hexagonal La2O3 [#164], (Hf_{La} + H_{i}) complex, ground-state structure at each charge state q / r2SCAN (remark: not checked against measurements) / relaxation volume (charge 0) 0.5 Å³ / slope of the formation energy with tensile biaxial strain in the (001) plane (charge 0) 108 meV/% / slope of the formation energy with tensile strain under uniaxial stress along [100] (charge 0, minimum over orientations) -1 meV/% / slope of the formation energy with tensile strain under uniaxial stress along [100] (charge 0, maximum over orientations) 32 meV/%
BN [#216], (Si_{B} + Si_{B}) complex, ground-state structure at each charge state q / DD-r2SCAN (remark: the pair may not be bound; not checked against measurements) / relaxation volume (charge +2, Fermi level at the valence band top) 13.8 Å³ / relaxation volume (charge +2, Fermi level at the conduction band bottom) 15.0 Å³ / slope of the formation energy with tensile biaxial strain in the (001) plane (charge +2, Fermi level at the valence band top, minimum over orientations) -557 meV/% / slope of the formation energy with tensile biaxial strain in the (001) plane (charge +2, Fermi level at the valence band top, maximum over orientations) -553 meV/% / slope of the formation energy with tensile strain under uniaxial stress along [110] (charge +2, Fermi level at the valence band top, minimum over orientations) -281 meV/% / slope of the formation energy with tensile strain under uniaxial stress along [110] (charge +2, Fermi level at the valence band top, maximum over orientations) -277 meV/%
baddeleyite (O2Zr), (N_{O} + Sc_{Zr}) complex, ground-state structure at each charge state q / DD-r2SCAN (remark: not checked against measurements) / relaxation volume (charge +1, Fermi level at the valence band top) 1.9 Å³ / relaxation volume (charge +1, Fermi level at the conduction band bottom) 2.2 Å³
beta-Ga2O3, (Be_{Ga} + F_{O}) complex, ground-state structure at each charge state q / HSE06 (remark: not checked against measurements) / relaxation volume (charge +1, Fermi level at the valence band top) -4.6 Å³ / relaxation volume (charge +1, Fermi level at the conduction band bottom) 2.8 Å³
InP, (Be_{In} + Mg_{In}) complex, ground-state structure at each charge state q / HSE06 (remark: the pair may not be bound) / relaxation volume (charge -2, Fermi level at the valence band top) -27.3 Å³ / relaxation volume (charge -2, Fermi level at the conduction band bottom) -55.7 Å³ / slope of the formation energy with tensile biaxial strain in the (001) plane (charge -2, Fermi level at the valence band top, minimum over orientations) 103 meV/% / slope of the formation energy with tensile biaxial strain in the (001) plane (charge -2, Fermi level at the valence band top, maximum over orientations) 113 meV/% / slope of the formation energy with tensile strain under uniaxial stress along [110] (charge -2, Fermi level at the valence band top, minimum over orientations) 49 meV/% / slope of the formation energy with tensile strain under uniaxial stress along [110] (charge -2, Fermi level at the valence band top, maximum over orientations) 56 meV/%
alpha-Al2O3 [#167], (Y_{Al} + Zn_{Al}) complex, ground-state structure at each charge state q / DD-r2SCAN (remark: not checked against measurements) / relaxation volume (charge +1, Fermi level at the valence band top) 19.5 Å³ / relaxation volume (charge +1, Fermi level at the conduction band bottom) 27.6 Å³
alpha-quartz SiO2 [P3221], C on Si's site next to N on O's site, in its lowest form at each charge / DD-r2SCAN (remark: not checked against measurements) / relaxation volume (charge 0) -27.4 Å³
bixbyite In2O3, (Hf_{In} + O_{i}) complex, ground-state structure at each charge state q / DD-r2SCAN (remark: not checked against measurements) / relaxation volume (charge +1, Fermi level at the valence band top) 6.6 Å³ / relaxation volume (charge +1, Fermi level at the conduction band bottom) 12.3 Å³ / slope of the formation energy with tensile biaxial strain in the (001) plane (charge +1, Fermi level at the valence band top, minimum over orientations) -98 meV/% / slope of the formation energy with tensile biaxial strain in the (001) plane (charge +1, Fermi level at the valence band top, maximum over orientations) -46 meV/% / slope of the formation energy with tensile strain under uniaxial stress along [110] (charge +1, Fermi level at the valence band top, minimum over orientations) -59 meV/% / slope of the formation energy with tensile strain under uniaxial stress along [110] (charge +1, Fermi level at the valence band top, maximum over orientations) -5 meV/%
Al [Fm-3m], interstitial B next to a vacancy of Al / r2SCAN / relaxation volume (216-site supercell) 4.4 Å³ / distance from the defect atom to the nearest Al atom 2.10 Å / distance from the B defect atom to the center of the vacant site 1.85 Å
CuAu-I ordered As2GaIn, Ir_{Ga}, ordered alloy, ground-state structure in each charge state / DD-r2SCAN (remark: not checked against measurements) / relaxation volume (charge +2, Fermi level at the valence band top) 0.9 Å³ / relaxation volume (charge +2, Fermi level at the conduction band bottom) 32.8 Å³ / slope of the formation energy with tensile biaxial strain in the (001) plane (charge +2, Fermi level at the valence band top) -66 meV/% / slope of the formation energy with tensile strain under uniaxial stress along [100] of the tetragonal cell (charge +2, Fermi level at the valence band top) -32 meV/%
4H-CSi, Si-site vanadium adjacent to a C vacancy defect, ground-state structure at each charge state q / HSEsol (remark: not checked against measurements) / relaxation volume (charge +1, Fermi level at the valence band top) -0.2 Å³ / relaxation volume (charge +1, Fermi level at the conduction band bottom) 0.2 Å³ / slope of the formation energy with tensile biaxial strain in the (001) plane (charge +1, Fermi level at the valence band top) -52 meV/% / slope of the formation energy with tensile strain under uniaxial stress along [100] (charge +1, Fermi level at the valence band top) -20 meV/%
polar orthorhombic HfO2 [#29], (N_{O} + Y_{Hf}) complex, ground-state structure at each charge state q / DD-r2SCAN (remark: not checked against measurements) / relaxation volume (charge 0) 10.5 Å³ / slope of the formation energy with tensile biaxial strain in the (001) plane (charge 0) -162 meV/% / slope of the formation energy with tensile strain under uniaxial stress along [100] (charge 0) 35 meV/%